Calculated properties

Q: What does DFT (r2SCAN) give for UIn3 in Pm-3m?
A: The net magnetic moment μ is 0.00 μB per atom.

Q: What does r2SCAN+rVV10 give for Ga(SO4)F in C2/m?
A: The net magnetic moment μ is 0.00 μB per atom.

Task: estimate the r2SCAN+rVV10 result for Ni3TeO6-type Mn2ScSbO6.
Answer: net magnetic moment μ 0.00 μB per atom

Task: estimate the DFT (PBE) result for scheelite YNbO4.
Answer: net magnetic moment μ 0.00 μB per atom